DFT results

the reaction AlH(CH3)2* + TaCl5* → AlH(CH3)2Cl* + TaCl4* on Al-terminated Al3Ta(110); harmonic transition-state theory on r2SCAN+rVV10//rev-vdW-DF2 (remark: the same calculation in rev-vdW-DF2 missed its lab check on barriers; the program warned about an electronic state); log10 of the backward rate constant in s⁻¹ (300 °C, per site at unit coverages) 1.4
surface reaction HCHO(ads) → HCO(ads) + H(ads) on ScSi(010) with mixed Sc/Si termination (c < a < b); harmonic transition-state theory on RPBE//rev-vdW-DF2 (remark: the program warned about an electronic state); log10 of the backward rate constant in s⁻¹ (300 °C, per site at unit coverages) 7.2
the reaction CH3NH2* → CH2NH2* + H* on Si-terminated hexagonal MoSi2(10-11); harmonic transition-state theory on optB88-vdW//rev-vdW-DF2 (remark: the same calculation in rev-vdW-DF2 missed its lab check on barriers; the surface itself rearranges); log10 of the backward rate constant in s⁻¹ (300 °C, per site at unit coverages) 0.1
the reaction MoO(NH3)Cl4* → MoO(NH2)Cl4* + H* on Mo/N-terminated β-Mo2N(001); harmonic transition-state theory on r2SCAN+rVV10//rev-vdW-DF2 (remark: the same calculation in rev-vdW-DF2 missed its lab check on barriers; may include the slab's own magnetism; a much lower path may exist); log10 of the backward rate constant in s⁻¹ (300 °C, per site at unit coverages) -7.4
reaction Al(acac)(CH3)* → Al(acac)* + CH3* on Al-terminated θ-CuAl2(001) precovered with 10.9 O per nm², 1.46 nm² cell, acac: acetylacetonate; harmonic transition-state theory on rev-vdW-DF2 (remark: this method missed its lab check on clean surfaces' barriers; the surface itself rearranges; the layer rearranges into a lower form than its reference; an adsorbed state may be short-lived; the layer has a lower arrangement that the search missed; the barrier may be too high, as the path starts above the reactants' lowest state; counts from the reactant's rearranged layer; the top may be too high, as its layer is in a higher form than the reactant's; may include a further rebuilding of the surface; the path may rise further; only an estimate, as no saddle converged); log10 of the backward rate constant in s⁻¹ (300 °C, per site at unit coverages) -8.8
dissociation of adsorbed SiF₂I₂ into adsorbed SiFI₂ and an adsorbed F atom on Si-terminated PtSi(011) (axes b < a < c); harmonic transition-state theory on RPBE//rev-vdW-DF2 (remark: a lower path, on which other bonds change too, may exist; further bonds break past the saddle); log10 of the backward rate constant in s⁻¹ (300 °C, per site at unit coverages) -5.9; log10 of the reaction probability per collision from the gas (300 °C) -13.9
Al(CH₃)₃Cl_ads + MoOCl₂_ads → Al(CH₃)₂Cl_ads + MoO(CH₃)Cl₂_ads over Mo(110); harmonic transition-state theory on r2SCAN+rVV10//rev-vdW-DF2 (remark: the same calculation in rev-vdW-DF2 missed its lab check on barriers; a bond is so stretched that an adsorbate may be little more than its pieces; close to its periodic image, so may depend on the cell's size; a lower path, on which other bonds change too, may exist; only an estimate, as no saddle converged); log10 of the backward rate constant in s⁻¹ (300 °C, per site at unit coverages) 4.3
RuH(PF₂)(PF₃)(ads) → RuH(PF₃)(ads) + PF₂(ads) on Ru(0001); harmonic transition-state theory on optB88-vdW//rev-vdW-DF2 (remark: the same calculation in rev-vdW-DF2 missed its lab check on barriers; a bond is so stretched that an adsorbate may be little more than its pieces; a ligand is bound by another atom than usual; the barrier may be too low, as DFT didn't follow the whole path; an earlier saddle may be higher); log10 of the backward rate constant in s⁻¹ (300 °C, per site at unit coverages) 6.2
splitting of surface-bound BC into surface-bound B and C atoms on (110)-oriented, Al-terminated Al₃Ti; harmonic transition-state theory on rev-vdW-DF2 (remark: this method missed its lab check on barriers; the surface itself rearranges; the saddle has no imaginary mode on a rigid slab); log10 of the backward rate constant in s⁻¹ (300 °C, per site at unit coverages) 9.8
reaction of adsorbed CuCl with adsorbed Si to give adsorbed Cu and adsorbed SiCl on the (111) surface of copper; harmonic transition-state theory on RPBE//rev-vdW-DF2 (remark: the saddle is only one stage's, and another may be higher; DFT didn't follow the whole path); log10 of the backward rate constant in s⁻¹ (300 °C, per site at unit coverages) 8.8
the reaction IrCl3* + Si(CH3)3* → IrCl2* + SiCl(CH3)3* on Ir(111); harmonic transition-state theory on RPBE//rev-vdW-DF2 (remark: a bond is so stretched that an adsorbate may be little more than its pieces); log10 of the backward rate constant in s⁻¹ (300 °C, per site at unit coverages) -3.0
loss of one Br atom from adsorbed SiBr₃N(CH₃)₂ to the surface, forming SiBr₂N(CH₃)₂* and Br*, on Si-terminated WSi₂(112) in the tetragonal phase; harmonic transition-state theory on RPBE//rev-vdW-DF2; log10 of the backward rate constant in s⁻¹ (300 °C, per site at unit coverages) -5.8; log10 of the reaction probability per collision from the gas (300 °C) -15.8